Simulation summary

1. orthorhombic lanthanum indium tin germanide (La6In2SnGe) (F222, #22): SevenNet-0 (machine-learned potential) lowest zone-center optical phonon frequency (negative if imaginary) 26.17 cm⁻¹
2. tetragonal rubidium magnesium antimonide (RbMgSb) (P4/nmm, #129): DD-r2SCANH computed bandgap 2.05 eV
3. rhombohedral Pd-Cu compound PdCu (R-3m, #166), P = 6 GPa: BLYP DOS within ~0.2 eV of EF 0.488 states/eV per atom, average vF 6.003 10⁵ m/s
4. W4Ni (I4/m): MEAM (force field) (remark: doubtful: it relaxed to a cell whose proportions differ from the given one's by over 8%) volume 14.8 A^3/atom
5. tetragonal Fe-Pt-Zn compound FePt4Zn (P4/mmm, #123), ε_biax = -4.5% in the (001) plane, all other strains zero: r2SCAN magnetization M 0.62 μB/atom
6. KZrTe2 (R3m): PET-OMat-S (machine-learned potential) Hill-averaged shear modulus GH 17.69 GPa, Young's modulus (Voigt–Reuss–Hill average) 44.95 GPa, C11 53.62 GPa, C12 19.26 GPa, C13 22.84 GPa, C33 57.43 GPa
7. rhombohedral palladium telluride (Pd3Te8) (R-3, #148): r2SCAN cell parameter a 9.496 Å, unit-cell edge length c 10.81 Å, density 7.910 g/cc, mean nearest-neighbour (NN) spacing 2.690 Å, shortest Te–neighbor distance in the first coordination shell 2.673 Å, distance from Te to its farthest first-shell neighbor 3.197 Å
8. hexagonal Al4SiC4: GLLB-SC me* 0.35 m₀
9. orthorhombic lithium barium bismuth antimonide (Li2Ba2BiSb) (Imma, #74), +2% (001) biaxial strain: B1WC computed min. direct gap 1.026 eV
10. thiourea phase V (CH4N2S), uniaxial strain ∥ [001]: +2.4%: r2SCAN reciprocal of the direction-averaged inverse hole effective mass 1.550 m₀
11. orthorhombic Cs4Ag2PAs (Amm2, #38), +0.8% (100) biaxial strain: r2SCAN volume 36.4 A^3/atom
12. Cr3Mo3Ge2 (R32): PBEsol volume 13.3 A^3/atom
13. tetragonal Co-Cu compound Co4Cu3 (I4/mmm, #139), uniaxial ε_[100] = -3%, ε⊥ = 0: MACE-MPA-0 (machine-learned potential) elastic strain energy 9.698 meV atom⁻¹, stress along the uniaxial loading direction (positive for tension) -9.689 GPa
14. Hf4RuRh (P4/mmm): PET-OMat-S (machine-learned potential) formation energy -0.55 eV per atom
15. tetragonal CuPS3 (P4_2/mnm, #136): PBEsol reciprocal of the direction-averaged inverse hole effective mass 1.198 m₀
16. Ba2UZnO6 (Fm-3m): HSE06 computed bandgap 3.73 eV
17. triclinic hafnium platinum sulfide (HfPtS4) (P1, #1): PET-MAD-S 1.6+D3(BJ) (machine-learned potential) volume 20.7 A^3/atom
18. Ba2PbO2S2 (P21/m): r2SCAN density 5.722 g/cc, mean nearest-neighbour (NN) spacing 2.373 Å, cell parameter a 6.939 Å, b lattice parameter 6.337 Å, unit-cell edge length c 7.919 Å, β (conventional cell) 105.6 degrees
19. tetragonal Ga3PBi2 (P4/mmm, #123), cell parameters taken from In3PBi2: HSE06 DOS within ~0.2 eV of EF 0.471 states/eV per atom
20. B2 CuTi (Pm-3m, #221): LDA (remark: without LO-TO splitting) ω_max(Γ) 211 cm⁻¹
21. orthorhombic Sr2ZnPBi (Cmc2_1, #36), P = 8 GPa: PBEsol volume 24.3 A^3/atom
22. tetragonal Pd-In compound Pd8In (I4/mmm, #139): r2SCAN DOS within ~0.2 eV of EF 1.099 states/eV per atom
23. orthorhombic PSF3 (Pmn2_1, #31), P = 8 GPa: HSE06+D3 computed min. direct gap 6.332 eV, reciprocal of the direction-averaged inverse hole effective mass 1.315 m₀
24. monoclinic vanadium sulfide (V5S8) (C2/m, #12), +1% (100) biaxial strain: PBEsol magnetization M 0.12 μB/atom